1. bilayer TiTaS4: r2SCAN+rVV10 normal stiffness K_n 72.4 GPa/nm, in-plane interlayer spring constant per unit area (k_∥) 23.4 GPa/nm, vertical distance between the layers' facing surface atoms 2.917 Å
2. a-Al2O3–crystalline CrW interface: r2SCAN (remark: a learned potential made the glass) separated-electrode WF 4.863 eV, unrelaxed interfacial separation energy per unit area 2.434 J m-2